DFT results

ferroelectric TaLiO3, -0.8% uniaxial strain along [0001]; HSE06@PBE; calculated minimum direct band gap 5.761 eV [observed: unstrained TaLiO3 (R3c): smallest direct gap = 4.9 eV (298 K)]
Mo2S3Se (space group No. 10); r²SCAN+rVV10; calculated minimum direct band gap 1.419 eV
3R-MoSSe (space group R3m), at 4 GPa; PBE+D3(BJ); calculated minimum direct band gap 1.745 eV
HfSiO4 (space group Cmmm); HSEsol; calculated minimum direct band gap 3.391 eV
VCoSi (space group F-43m), +1% biaxial strain in the (001) plane; DFT (LDA); calculated minimum direct band gap 0.877 eV
ScN (space group No. 216), on the lattice of InN; DFT-PBEsol; calculated minimum direct band gap 2.344 eV [observed: unstrained ScN (rock-salt, Fm-3m): smallest direct gap = 2.1 eV]
Al2In2YN5 (space group No. 8); RPBE; calculated minimum direct band gap 1.493 eV
ZrSSe (space group No. 164); HSEsol; calculated minimum direct band gap 1.328 eV